Relaxed structures from a DFT study of the Zn vacancy at the perfect basal screw dislocation in ZnO (P63mc)

They can include metastable forms and reference structures, such as a clean host or a free molecule. Learned potentials proposed many of the starting structures, and made any amorphous part.

The defect in the perfect supercell (O288Zn287, charge +1, net moment 1 μB), relaxed in r2SCAN:
575
Lattice="16.8108 -15.6338 0 16.8108 15.6338 0 0 0 12.941" pbc="T T T"
Zn 14.949 -12.998 0.039
O 14.946 -11.04 0
Zn 18.676 -10.486 0.004
Zn 13.076 -10.421 0.001
O 18.68 -8.484 -0.001
O 13.077 -8.447 -0.001
Zn 9.347 -7.832 -0.001
Zn 14.948 -7.823 0.003
O 14.946 -5.845 0
O 20.544 -5.847 -0.001
O 26.146 -5.843 0.001
Zn 13.082 -5.221 -0.001
Zn 18.678 -5.216 0.001
Zn 24.278 -5.211 0.001
O 18.678 -3.239 0
O 24.28 -3.234 0.001
O 29.881 -3.247 0.005
Zn 14.945 -2.617 -0.001
Zn 20.544 -2.609 0
Zn 26.146 -2.612 0.005
O 31.728 -0.658 0.036
O 20.546 -0.63 -0.001
O 26.152 -0.633 0.002
Zn 24.281 -0.006 0.001
Zn 29.833 -0.011 0.049
O 24.288 1.973 0
O 29.901 1.962 0.001
Zn 20.545 2.598 0
Zn 26.155 2.598 0.001
O 20.545 4.581 0
O 26.155 4.576 0
Zn 13.062 5.196 -0.001
Zn 18.675 5.195 -0.001
Zn 24.288 5.201 0.001
O 13.06 7.175 0.001
O 18.675 7.185 0
O 24.286 7.183 0
Zn 9.335 7.815 -0.001
Zn 14.928 7.793 0.005
Zn 20.554 7.783 0.001
O 14.933 9.777 0.002
O 20.556 9.779 -0.001
Zn 18.647 10.259 0.048
Zn 13.061 10.405 0.008
Zn 14.937 12.992 0.039
O 18.63 12.236 0.085
O 15.866 -13.667 1.628
Zn 17.763 -13.093 1.589
O 12.147 -11.059 1.616
O 17.739 -11.068 1.634
Zn 15.889 -10.432 1.629
Zn 21.475 -10.411 1.609
O 10.279 -8.454 1.617
O 15.878 -8.452 1.619
O 21.479 -8.438 1.617
Zn 12.148 -7.827 1.62
Zn 17.751 -7.837 1.61
Zn 23.344 -7.812 1.616
O 17.748 -5.855 1.615
O 6.537 -5.841 1.615
O 12.145 -5.848 1.616
O 23.346 -5.837 1.618
Zn 10.281 -5.228 1.614
Zn 15.884 -5.223 1.617
Zn 21.476 -5.215 1.615
Zn 27.076 -5.221 1.621
O 4.647 -3.219 1.592
O 10.271 -3.248 1.608
O 15.878 -3.244 1.616
O 21.478 -3.237 1.617
O 27.077 -3.244 1.622
Zn 6.537 -2.639 1.607
Zn 12.144 -2.621 1.614
Zn 17.745 -2.612 1.616
Zn 23.345 -2.61 1.619
Zn 28.945 -2.63 1.633
O 6.522 -0.648 1.597
O 12.136 -0.642 1.611
O 17.744 -0.633 1.616
O 23.348 -0.631 1.618
O 28.929 -0.65 1.645
Zn 10.276 -0.014 1.602
Zn 15.877 -0.011 1.614
Zn 21.479 -0.006 1.617
Zn 27.064 -0.007 1.63
Zn 32.74 -0.011 1.641
O 4.679 1.988 1.612
O 10.26 1.962 1.611
O 15.87 1.969 1.615
O 21.482 1.974 1.616
O 27.09 1.97 1.618
Zn 6.561 2.644 1.602
Zn 12.133 2.591 1.614
Zn 17.739 2.593 1.617
Zn 23.351 2.596 1.617
Zn 28.956 2.599 1.622
O 6.539 4.597 1.614
O 12.127 4.567 1.616
O 17.738 4.575 1.617
O 23.352 4.576 1.617
Zn 10.264 5.203 1.615
Zn 15.86 5.176 1.619
Zn 21.484 5.194 1.62
Zn 27.089 5.201 1.619
O 10.261 7.179 1.617
O 15.851 7.155 1.621
O 21.485 7.178 1.62
Zn 17.724 7.738 1.641
Zn 12.13 7.802 1.621
Zn 23.353 7.803 1.618
O 12.133 9.78 1.624
Zn 15.858 10.377 1.639
Zn 21.483 10.391 1.629
O 15.851 12.341 1.635
O 0.87 -0.718 1.725
O 17.713 9.712 1.662
Zn 17.716 13.028 1.662
Zn 4.823 0.132 1.944
Zn 14.946 -13.042 3.245
O 14.943 -11.063 3.242
O 20.548 -11.04 3.233
Zn 13.079 -10.433 3.238
Zn 18.665 -10.429 3.233
O 13.08 -8.455 3.235
O 18.679 -8.45 3.238
O 24.276 -8.443 3.235
Zn 9.346 -7.831 3.235
Zn 14.948 -7.826 3.236
Zn 20.542 -7.816 3.234
O 9.342 -5.85 3.231
O 14.947 -5.848 3.235
O 20.546 -5.84 3.235
O 26.144 -5.845 3.239
Zn 7.479 -5.23 3.236
Zn 13.082 -5.224 3.233
Zn 18.677 -5.218 3.232
Zn 24.277 -5.212 3.236
O 29.88 -3.253 3.246
O 7.466 -3.243 3.221
O 13.076 -3.245 3.23
O 18.677 -3.239 3.234
O 24.278 -3.236 3.238
Zn 3.705 -2.648 3.24
Zn 9.347 -2.633 3.229
Zn 14.945 -2.617 3.232
Zn 20.544 -2.61 3.234
Zn 26.146 -2.614 3.241
O 3.714 -0.664 3.244
O 9.348 -0.652 3.224
O 14.942 -0.638 3.231
O 20.545 -0.631 3.234
O 26.142 -0.636 3.246
Zn 1.816 -0.013 3.199
Zn 7.511 -0.016 3.24
Zn 13.076 -0.016 3.227
Zn 18.676 -0.009 3.234
Zn 24.275 -0.006 3.239
O 7.459 1.955 3.218
O 13.063 1.962 3.231
O 18.675 1.971 3.234
O 24.285 1.972 3.235
O 29.883 1.97 3.241
Zn 3.701 2.638 3.24
Zn 9.335 2.597 3.229
Zn 14.934 2.584 3.235
Zn 20.546 2.589 3.235
Zn 26.153 2.597 3.238
O 9.329 4.57 3.233
O 14.929 4.562 3.239
O 20.549 4.569 3.235
O 26.155 4.575 3.236
Zn 7.469 5.22 3.238
Zn 13.062 5.19 3.235
Zn 18.677 5.175 3.243
Zn 24.287 5.199 3.235
O 13.057 7.167 3.238
O 24.287 7.181 3.233
Zn 9.334 7.813 3.236
Zn 14.926 7.783 3.245
Zn 20.543 7.788 3.238
O 20.544 9.774 3.23
Zn 13.065 10.405 3.244
Zn 14.938 13.02 3.242
O 18.68 -13.671 3.255
O 31.726 -0.642 3.251
Zn 29.877 -0.006 3.252
O 18.681 7.155 3.252
O 14.924 9.759 3.254
Zn 18.662 10.374 3.252
O 18.677 12.339 3.266
Zn 21.481 -10.412 4.849
O 6.539 -5.854 4.847
Zn 10.283 -5.231 4.849
O 4.674 -3.256 4.837
O 10.277 -3.251 4.844
Zn 6.539 -2.626 4.845
Zn 12.148 -2.622 4.848
O 6.528 -0.641 4.831
O 12.147 -0.644 4.847
Zn 10.289 -0.015 4.843
Zn 32.687 -0.025 4.847
O 4.663 1.96 4.834
O 10.262 1.961 4.844
Zn 6.533 2.601 4.841
Zn 12.135 2.59 4.85
O 6.533 4.572 4.847
Zn 21.481 10.393 4.849
O 15.878 -13.677 4.863
Zn 17.741 -13.042 4.859
O 12.146 -11.06 4.857
O 17.748 -11.065 4.862
Zn 15.881 -10.432 4.853
O 10.279 -8.455 4.851
O 15.88 -8.455 4.854
O 21.479 -8.442 4.853
Zn 12.149 -7.83 4.852
Zn 17.745 -7.818 4.851
Zn 23.344 -7.811 4.852
O 12.148 -5.851 4.851
O 17.746 -5.841 4.853
O 23.345 -5.837 4.854
Zn 15.879 -5.216 4.851
Zn 21.477 -5.209 4.851
Zn 27.076 -5.22 4.856
O 15.875 -3.238 4.851
O 21.477 -3.232 4.853
O 27.081 -3.243 4.858
Zn 17.744 -2.612 4.851
Zn 23.345 -2.609 4.855
Zn 28.948 -2.618 4.859
O 0.934 -0.647 4.892
O 17.742 -0.633 4.852
O 23.345 -0.631 4.856
O 28.944 -0.641 4.868
Zn 4.658 -0.012 4.874
Zn 15.873 -0.015 4.852
Zn 21.476 -0.008 4.854
Zn 27.079 -0.008 4.859
O 15.868 1.964 4.854
O 21.481 1.972 4.854
O 27.086 1.969 4.856
Zn 17.738 2.584 4.855
Zn 23.35 2.595 4.854
Zn 28.953 2.597 4.859
O 12.129 4.566 4.854
O 17.736 4.564 4.858
O 23.352 4.575 4.852
Zn 10.265 5.2 4.851
Zn 15.867 5.183 4.856
Zn 21.483 5.192 4.854
Zn 27.089 5.2 4.854
O 10.261 7.176 4.853
O 15.866 7.162 4.859
O 21.484 7.174 4.852
Zn 12.129 7.801 4.856
Zn 17.733 7.782 4.861
Zn 23.352 7.796 4.852
O 12.13 9.778 4.86
O 17.729 9.76 4.87
Zn 15.866 10.401 4.857
O 15.874 12.379 4.862
Zn 17.738 13.014 4.856
O 3.719 -0.662 6.45
Zn 7.5 -0.011 6.439
O 18.682 -13.676 6.488
Zn 14.945 -13.036 6.468
O 14.949 -11.061 6.475
O 20.548 -11.055 6.464
Zn 13.081 -10.431 6.472
Zn 18.681 -10.416 6.466
O 13.081 -8.454 6.471
O 24.275 -8.451 6.468
O 18.68 -8.444 6.47
Zn 9.347 -7.833 6.469
Zn 14.947 -7.82 6.467
Zn 20.544 -7.809 6.468
O 9.346 -5.853 6.467
O 14.946 -5.844 6.469
O 20.546 -5.835 6.47
O 26.143 -5.847 6.473
Zn 7.481 -5.234 6.462
Zn 13.08 -5.221 6.468
Zn 18.678 -5.21 6.469
Zn 24.277 -5.211 6.471
O 7.481 -3.253 6.452
O 13.074 -3.243 6.469
O 18.677 -3.233 6.47
O 24.279 -3.235 6.473
O 29.888 -3.248 6.477
Zn 3.732 -2.644 6.454
Zn 9.351 -2.626 6.462
Zn 14.943 -2.615 6.47
Zn 20.544 -2.607 6.471
Zn 26.146 -2.613 6.474
O 9.352 -0.647 6.457
O 14.939 -0.637 6.471
O 20.545 -0.629 6.473
O 26.145 -0.636 6.475
O 31.764 -0.643 6.492
Zn 1.853 -0.015 6.481
Zn 13.073 -0.015 6.471
Zn 18.676 -0.01 6.472
Zn 24.278 -0.006 6.472
Zn 29.893 -0.012 6.468
O 7.465 1.963 6.456
O 13.063 1.964 6.469
O 18.676 1.97 6.473
O 24.285 1.973 6.473
O 29.891 1.965 6.477
Zn 3.73 2.611 6.454
Zn 9.338 2.596 6.463
Zn 14.933 2.589 6.472
Zn 20.544 2.592 6.471
Zn 26.153 2.596 6.474
O 9.331 4.57 6.468
O 14.931 4.568 6.475
O 20.545 4.573 6.471
O 26.156 4.574 6.472
Zn 7.468 5.209 6.463
Zn 13.064 5.195 6.471
Zn 18.674 5.187 6.473
Zn 24.288 5.195 6.47
O 13.064 7.174 6.473
O 18.675 7.168 6.477
O 24.289 7.176 6.467
Zn 9.332 7.81 6.47
Zn 14.931 7.797 6.471
Zn 20.542 7.788 6.466
O 14.933 9.777 6.478
O 20.539 9.772 6.46
Zn 13.066 10.406 6.472
Zn 18.671 10.398 6.468
O 18.675 12.381 6.488
Zn 14.941 13.012 6.472
Zn 4.747 0.012 7.97
O 15.885 -13.663 8.094
Zn 17.742 -13.011 8.086
O 12.148 -11.061 8.091
O 17.75 -11.048 8.086
Zn 15.883 -10.412 8.083
Zn 21.483 -10.412 8.076
O 10.28 -8.455 8.087
O 15.881 -8.441 8.087
O 21.479 -8.442 8.083
Zn 12.147 -7.824 8.085
Zn 17.747 -7.81 8.087
Zn 23.346 -7.813 8.084
O 6.549 -5.859 8.081
O 12.145 -5.846 8.086
O 17.747 -5.836 8.087
O 23.346 -5.838 8.088
Zn 10.28 -5.227 8.084
Zn 15.879 -5.214 8.087
Zn 21.478 -5.207 8.088
Zn 27.075 -5.221 8.089
O 4.69 -3.275 8.056
O 10.271 -3.247 8.085
O 15.875 -3.237 8.088
O 21.479 -3.231 8.089
O 27.082 -3.242 8.092
Zn 6.554 -2.633 8.068
Zn 12.143 -2.619 8.086
Zn 17.744 -2.611 8.09
Zn 23.346 -2.607 8.09
Zn 28.948 -2.628 8.089
O 6.581 -0.652 8.062
O 12.134 -0.64 8.088
O 17.742 -0.632 8.09
O 23.349 -0.629 8.092
O 28.95 -0.647 8.082
Zn 10.27 -0.017 8.086
Zn 15.874 -0.011 8.089
Zn 21.479 -0.005 8.091
Zn 27.078 -0.009 8.086
Zn 32.696 0.003 8.088
O 4.673 1.977 8.073
O 10.259 1.96 8.084
O 15.869 1.968 8.088
O 21.481 1.975 8.09
O 27.092 1.968 8.092
Zn 6.548 2.608 8.077
Zn 12.131 2.592 8.086
Zn 17.737 2.593 8.089
Zn 23.35 2.596 8.09
Zn 28.955 2.599 8.09
O 6.536 4.577 8.083
O 12.129 4.569 8.089
O 17.735 4.573 8.091
O 23.352 4.576 8.089
Zn 10.264 5.202 8.086
Zn 15.867 5.196 8.089
Zn 21.483 5.194 8.086
Zn 27.09 5.2 8.088
O 10.263 7.179 8.088
O 15.867 7.179 8.093
O 21.485 7.178 8.084
Zn 12.13 7.805 8.088
Zn 17.735 7.794 8.086
Zn 23.357 7.792 8.084
O 12.133 9.785 8.092
O 17.737 9.78 8.091
Zn 15.867 10.401 8.086
Zn 21.492 10.378 8.067
O 15.879 12.387 8.1
Zn 17.742 12.997 8.097
O 0.944 -0.649 8.16
O 3.825 -0.676 9.555
Zn 2.034 0.057 9.585
O 18.69 -13.667 9.702
Zn 14.941 -12.991 9.682
O 14.945 -11.036 9.702
O 20.55 -11.037 9.698
Zn 13.073 -10.417 9.707
Zn 18.675 -10.409 9.709
O 13.078 -8.445 9.705
O 18.681 -8.437 9.702
O 24.276 -8.445 9.703
Zn 9.348 -7.831 9.704
Zn 14.947 -7.817 9.706
Zn 20.547 -7.81 9.701
O 9.344 -5.85 9.703
O 14.946 -5.84 9.705
O 20.547 -5.835 9.704
O 26.145 -5.843 9.708
Zn 7.481 -5.231 9.697
Zn 13.08 -5.219 9.704
Zn 18.677 -5.214 9.709
Zn 24.278 -5.21 9.706
O 7.463 -3.246 9.704
O 13.073 -3.241 9.704
O 18.677 -3.236 9.707
O 24.281 -3.233 9.707
O 29.89 -3.239 9.715
Zn 3.763 -2.655 9.653
Zn 9.341 -2.626 9.702
Zn 14.943 -2.615 9.706
Zn 20.544 -2.608 9.708
Zn 26.147 -2.612 9.709
O 9.329 -0.646 9.708
O 14.938 -0.637 9.706
O 20.545 -0.629 9.708
O 26.156 -0.633 9.71
O 31.765 -0.644 9.716
Zn 7.476 -0.019 9.699
Zn 13.072 -0.013 9.704
Zn 18.677 -0.006 9.707
Zn 24.284 -0.006 9.708
Zn 29.847 -0.012 9.685
O 7.457 1.954 9.703
O 13.065 1.965 9.703
O 18.676 1.975 9.707
O 24.288 1.973 9.708
O 29.902 1.96 9.71
Zn 3.745 2.645 9.685
Zn 9.332 2.594 9.7
Zn 14.934 2.593 9.704
Zn 20.544 2.597 9.706
Zn 26.156 2.596 9.709
O 9.329 4.569 9.702
O 14.931 4.573 9.706
O 20.544 4.579 9.706
O 26.157 4.574 9.707
Zn 7.469 5.217 9.697
Zn 13.064 5.2 9.704
Zn 18.674 5.195 9.705
Zn 24.289 5.196 9.706
O 13.065 7.18 9.707
O 18.676 7.18 9.705
O 24.29 7.178 9.704
Zn 9.333 7.814 9.705
Zn 14.93 7.805 9.707
Zn 20.547 7.787 9.699
O 14.934 9.793 9.712
O 20.549 9.779 9.694
Zn 13.059 10.41 9.709
Zn 18.681 10.374 9.696
O 18.692 12.386 9.726
Zn 14.942 12.999 9.71
Zn 4.7 0.057 11.116
O 15.871 -13.647 11.317
O 12.149 -11.061 11.324
O 17.737 -11.054 11.3
Zn 15.885 -10.414 11.324
Zn 21.479 -10.408 11.325
O 10.279 -8.454 11.322
O 15.878 -8.441 11.322
O 21.48 -8.437 11.318
Zn 12.146 -7.821 11.323
Zn 17.752 -7.829 11.333
Zn 23.345 -7.809 11.32
O 6.543 -5.849 11.317
O 12.144 -5.844 11.322
O 17.748 -5.849 11.325
O 23.346 -5.835 11.323
Zn 10.28 -5.225 11.321
Zn 15.882 -5.22 11.324
Zn 21.476 -5.213 11.326
Zn 27.076 -5.216 11.325
O 4.65 -3.249 11.316
O 10.27 -3.245 11.32
O 15.877 -3.241 11.322
O 21.479 -3.235 11.325
O 27.084 -3.237 11.327
Zn 6.534 -2.638 11.318
Zn 12.142 -2.62 11.321
Zn 17.744 -2.611 11.324
Zn 23.345 -2.609 11.325
Zn 28.947 -2.617 11.333
O 6.484 -0.649 11.332
O 12.134 -0.641 11.322
O 17.743 -0.632 11.324
O 23.349 -0.63 11.324
O 28.966 -0.633 11.331
Zn 10.274 -0.013 11.321
Zn 15.875 -0.01 11.321
Zn 21.48 -0.004 11.324
Zn 27.084 -0.008 11.328
O 4.67 1.966 11.307
O 10.262 1.963 11.318
O 15.871 1.969 11.321
O 21.482 1.977 11.324
O 27.096 1.969 11.325
Zn 6.543 2.622 11.316
Zn 12.134 2.594 11.319
Zn 17.738 2.597 11.323
Zn 23.351 2.597 11.324
Zn 28.961 2.599 11.327
O 6.536 4.584 11.316
O 12.129 4.571 11.321
O 17.736 4.579 11.324
O 23.352 4.578 11.324
Zn 10.264 5.203 11.318
Zn 15.864 5.194 11.323
Zn 21.483 5.196 11.322
Zn 27.09 5.201 11.324
O 10.263 7.18 11.322
O 15.864 7.177 11.324
O 21.485 7.182 11.32
Zn 12.13 7.806 11.324
Zn 17.73 7.784 11.318
Zn 23.358 7.797 11.32
O 12.134 9.786 11.327
O 17.73 9.78 11.316
Zn 15.854 10.397 11.332
Zn 21.488 10.373 11.308
O 15.902 12.421 11.339
Zn 17.772 -13.052 11.361
Zn 32.298 0.134 11.366
Zn 17.787 12.786 11.393
O 1.91 -0.864 11.548
O 3.067 -0.867 12.213
O 18.684 -13.547 12.935
O 20.572 -11.052 12.935
O 24.276 -8.44 12.937
Zn 20.534 -7.827 12.939
O 9.342 -5.851 12.938
Zn 7.48 -5.233 12.937
O 7.463 -3.246 12.932
O 13.075 -3.243 12.937
Zn 3.654 -2.851 12.929
Zn 9.341 -2.623 12.935
O 9.318 -0.642 12.933
O 14.941 -0.638 12.939
Zn 7.469 0.004 12.921
Zn 13.076 -0.015 12.936
Zn 18.678 -0.005 12.94
O 7.463 1.97 12.931
O 13.064 1.964 12.937
O 18.676 1.975 12.94
Zn 3.69 2.585 12.928
Zn 9.34 2.601 12.934
Zn 14.933 2.588 12.938
O 9.329 4.574 12.937
O 14.928 4.567 12.937
Zn 7.469 5.224 12.932
